First-principles data

- amorphous InGaZnO4 (cooled at 270 K/ps), hydroxyl's O at interstitial H (charge +1): LAK ΔSCF on r²SCAN geometries (remark: a learned potential made the glass; some sites include a lasting rearrangement of the glass) 1σ spread of the O 1s core-level binding-energy shift over 36 sites 0.48 eV
- amorphous multicomponent oxide with In, Ga and Zn cations in a mole ratio of 1:3:6, O atom (of those within 4 Å) whose 1s level changes most at interstitial H (charge -1): r²SCAN ΔSCF (remark: not checked against measurements; a learned potential made the glass; some sites include a lasting rearrangement of the glass; most sites probably have a lower form) 1σ spread of the O 1s core-level binding-energy shift over 32 sites 0.46 eV